[DFT-PBEsol] Na4CaCS (P-6m2, hexagonal), substitutional Cl on the S site (Cl(S)), substitution level 1/4: lattice constant a = 4.509 Å, lattice constant c = 8.746 Å, mean distance from the doped site to its 8 nearest neighbours = 3.044 Å, change in volume per atom = 2.286 %
[DFT-PBEsol] hexagonal diamond elemental tin (P63/mmc, hexagonal), (0001)-oriented surface, H-terminated 11.4 Å slab (remark: doubtful): density of states within about 0.2 eV of the Fermi level = 0.022 states/eV per atom
[r²SCAN+D3(BJ)] ordered Sb2Se1.5Te1.5 (C2/m, monoclinic), 2D form, 2L: mean electron mass = 0.11 m_e
[PET-OMat-S (machine-learned potential)] Al6P2AsSb3 (Pmm2, orthorhombic), neutral P vacancy (V(P)) (site 2 of 2), 48-atom cell, chemical potentials of the pure elements: defect formation energy = 3.78 eV
[DFT-PBE] MgInAlO4 (R3m, rhombohedral): hole mass (harmonic mean over directions) = 2.529 m_e
[DFT-r2SCAN] MgHgS2 (P4/mmm), (110) surface, 16.3 Å film: density of states within about 0.2 eV of the Fermi level = 0.155 states/eV per atom
[DFT-r2SCAN] fcc elemental ruthenium, (1 1 1)-oriented surface, 4.4 Å thick: surface energy = 2.38 J/m2
[PW91] In2Sn, film, in (001) orientation,, ~7 Å slab cut parallel to {110} of the tetragonal parent structure, with Cd occupying the outermost In sites: calculated band gap = 0.00 eV